Crystal	Symmetry	System	Method	Remark	Result
threefold-coordinated Si atom bonded to two O and one Si near the interface of SiO₂ on Si₀.₇₅Ge₀.₂₅(110) strained to the in-plane lattice constant of Si	-	1.4 Å into the amorphous SiO2 from interface 1, total charge 0, reaction: Si-H + H′2 → Si-H′ + HH′	RPBE	one path at one site in one model; the same calculation in HSE06 missed its lab check	reactant-state energy measured from the neutral passivated site and a gas-phase H₂ molecule at infinite separation 0.87 eV; transition state (TS) energy with the non-interacting neutral passivated defect and H₂ gas molecule as the reference 2.68 eV; product-state energy referenced to the isolated neutral passivated defect and gaseous H₂ 0.28 eV
gallium oxide (Ga₂O₃)	C2/m	cleavage fracture on (2̄01) planes, β-Ga2O3 structure, b < c < a, β = 104°, corrugated cleavage with an interlock depth of 0.03 Å, both surfaces Ga-terminated	r2SCAN+rVV10 on r2SCAN geometries	not checked against measurements	relaxed work of separation W_sep in the 1×1 surface cell (both surfaces combined) 2.28 J/m²
bare C54-TiSi2(001) versus amorphous SiO2 with 4.1 OH per nm²	-	initial uptake of MoCl5 after the inhibitor trimethoxy(propyl)silane (100 Pa; a layer with a one-molecule gap in each cell wherever it stays), precursor at 10 Pa	transition-state theory on r2SCAN+rVV10 (no better than guessing on published processes)	this method missed its lab check on sticking probabilities; first steps on ideal surfaces, not a film's selectivity; one patch of a glass that a learned potential made; the slab has a lower form; this approach missed its lab check on selectivity; uptake on SiO2 may be too low; uptake on TiSi2(001) is rough	log₁₀ of the uptake-rate ratio of TiSi₂(001) to SiO₂ at 250 °C 1.0; log₁₀ of the uptake-rate ratio of TiSi₂(001) to SiO₂ at 400 °C 1.8; log₁₀ of the uptake-rate ratio of TiSi₂(001) to SiO₂ at 550 °C 2.2
bare TiN(100)	-	reaction [C2H5O]* + Ru(PhEt)(Et-chd) → [C2H5O]Ru(PhEt)* + Et-chd (Ru(PhEt)(Et-chd) = (1-ethyl-1,4-cyclohexadiene)(ethylbenzene)ruthenium) at a full inhibitor layer of ethanol (bound by EtOH → C2H5O* + ½ H2; 6.7 per nm²), 1.78 nm² cell, gas at 10 Pa	transition-state theory on optB88-vdW//r2SCAN+rVV10	not checked against measurements; from a constrained structure, not a true saddle; with estimated vibrations	decadic logarithm of the reaction probability per incident molecule at 250 °C -55.4
bare amorphous InGaZnO4	-	C atom (bonded to O and 2 C, and to O of the surface) of intact adsorbed hexafluoroacetylacetone (enol), coverage 0.86 per nm²	r2SCAN+rVV10	one small patch, and a learned potential made the glass; at best metastable, as a reacted form is lower; a bond of the surface opens	C–O bond length 1.50 angstrom; shortest C–C bond 1.50 angstrom; largest bonded C–C distance 1.55 angstrom; bond length between adsorbate C and surface O 1.35 angstrom; height h above the top non-H atom of the adsorbate-free slab 0.7 angstrom
diffusion of the Ru vacancy along the coincidence interface of RuAl(110) with Ti(0001)	-	commensurate 10:18 supercell, rotated 5.3°, with Ti strained -2.2%/-4.2%	r2SCAN meta-GGA	this method missed its lab check; an idealized interface	ΔE_seg (reference: same defect in bulk RuAl, negative = segregation favored) -0.15 eV
gaseous S(OMe)2	-	name: dimethoxosulfur	ωB97M-V//ωB97X-D3(BJ)	not checked against measurements	vertical ionisation energy (VIE) 8.75 eV; adiabatic IP 8.14 eV; EA_adiab 0.03 eV; vertical detachment energy of the anion 2.52 eV
V_O with added S near the a-Al₂O₃/a-In₃GaZn₂O₈ interface	-	in the amorphous In₃GaZn₂O₈, 0.4 Å away from interface 1	TASK	one site in one model; a metastable level in HSE06; the glass itself may hold the carrier; the same calculation in HSE06 missed its lab check	(+1/0) charge transition level above the VBM of amorphous In₃GaZn₂O₈ 0.41 eV